UMn4P2 (P42/mnm, #136), (001) surface, 8.9 Å thick layer; DFT-LDA (remark: doubtful); surface energy 3.20 J/m²
TaMn2Ge (Fm-3m, #225), (110) surface, 8.3 Å thick layer; GGA-PBEsol; surface energy 2.34 J/m²
Cd2OS (I-42d, #122), (110) surface, 3.9 Å thick layer; DFT-LDA; surface energy 0.61 J/m²
BaSrAgBi (F-43m, #216), (110) surface, 8.6 Å thick layer; r2SCAN meta-GGA; surface energy 0.49 J/m²
lanthanum fluoride selenide (P63/mmc, #194), (11-20) surface, 4.2 Å thick layer; PET-OMAD-S (machine-learned potential); surface energy 0.22 J/m²
BaIrPtGa2 (P4/nmm), (100) surface, 6.6 Å film; PET-OMat-S (machine-learned potential); surface energy 0.85 J/m²
SrGaAlSe4 (P4/nbm, #125), (101) surface, 4.8 Å thick layer; HSE06 hybrid DFT; surface energy 0.27 J/m²
LaAs2 (P21/c), (010) surface, 6.8 Å film; PET-MAD-S 1.6+D3(BJ) (machine-learned potential); surface energy 0.84 J/m²
ZrNb2N (P4/nmm, #129), (100) surface, 9.8 Å thick layer; HSE06 hybrid DFT (remark: doubtful: it includes the strain energy of another functional's geometry); surface energy 2.43 J/m²
Sc2In2GaN5 (C2/m), (110) surface, 12.1 Å film; SevenNet-l3i5 (machine-learned potential); surface energy 1.44 J/m²
In5NP2Sb2 (R3m), (11-20) surface, 8.4 Å film; HSE06 hybrid DFT (remark: doubtful: it includes the strain energy of another functional's geometry); surface energy 0.23 J/m²
Mg6PtAg2 (P-3m1, #164), (10-10) surface, 16.2 Å thick layer; MS-PBEl (remark: doubtful: it includes the strain energy of another functional's geometry); surface energy 0.95 J/m²
PdNi5 (P-3m1, #164), (10-10) surface, 11.0 Å thick layer; MEAM (force field); surface energy 1.70 J/m²
Hf2Nb2CN2 (Imm2, #44), (100) surface, 11.0 Å thick layer; r2SCAN meta-GGA; surface energy 1.74 J/m²
LaIr2GeSi (I4mm, #107), (100) surface, 12.4 Å thick layer; vdW-DF3-opt2 (remark: doubtful: it includes the strain energy of another functional's geometry); surface energy 1.79 J/m²
Zn4Al (R-3m, #166), (10-11) surface, 9.6 Å thick layer; HSEsol (remark: doubtful: it includes the strain energy of another functional's geometry); surface energy 0.93 J/m²
Sc5Bi4Se (I4/mmm, #139), (001) surface, 14.6 Å thick layer; r2SCAN+SOC (remark: doubtful: it includes the strain energy of another functional's geometry); surface energy 0.54 J/m²
BaGaAlTe4 (P4/nbm, #125), (100) surface, 8.4 Å thick layer; GGA-PBEsol; surface energy 0.23 J/m²
KCaBr3 (R-3), (0001) surface, 14.3 Å film; HSE12 (remark: doubtful: it includes the strain energy of another functional's geometry); surface energy 0.11 J/m²
ScNiP (Pnma, #62), (001) surface, 7.0 Å thick layer; GGA-PBEsol; surface energy 2.15 J/m²
Mn4GaAl5 (C2/m, #12), (100) surface, 17.7 Å thick layer; optPBE-vdW (remark: doubtful: it includes the strain energy of another functional's geometry); surface energy 1.93 J/m²
Zr4CSb2As (P-3m1), (11-20) surface, 5.4 Å film; HSE06 hybrid DFT (remark: doubtful: it includes the strain energy of another functional's geometry); surface energy 1.51 J/m²
IrCu3 (P4/nmm, #129), (100) surface, 5.4 Å thick layer; PET-OMat-S (machine-learned potential); surface energy 1.90 J/m²
UReB4 (Cmmm, #65), (010) surface, 9.3 Å thick layer; rVV10+SOC (remark: doubtful: it includes the strain energy of another functional's geometry); surface energy 2.93 J/m²
LiScSi2O6 (C2/c, #15), (001) surface, 7.5 Å thick layer; MS-PBEl (remark: doubtful: it includes the strain energy of another functional's geometry); surface energy 1.30 J/m²
Y2ScAu (Imm2, #44), (100) surface, 10.7 Å thick layer; r2SCAN meta-GGA; surface energy 1.28 J/m²
Y4RhNi (C2/c, #15), (001) surface, 5.0 Å thick layer; r2SCAN meta-GGA; surface energy 1.00 J/m²
CdZn2S2Se (P63mc, #186), (10-10) surface, 3.4 Å thick layer; HSEsol (remark: doubtful: it includes the strain energy of another functional's geometry); surface energy 0.32 J/m²
KLiRhF6 (P312, #149), (11-20) surface, 7.8 Å thick layer; r2SCAN meta-GGA; surface energy 0.87 J/m²
ZrTaC2 (P4/nmm, #129), (100) surface, 6.4 Å thick layer; vdW-DF-cx (remark: doubtful: it includes the strain energy of another functional's geometry); surface energy 3.73 J/m²
Ba2Ag2S2Se (C2/m, #12), (001) surface, 11.9 Å thick layer; rev-vdW-DF2 (remark: doubtful: it includes the strain energy of another functional's geometry); surface energy 0.42 J/m²
MoPt (Pmma, #51), (110) surface, 4.6 Å thick layer; HSE06 hybrid DFT (remark: doubtful: it includes the strain energy of another functional's geometry); surface energy 2.75 J/m²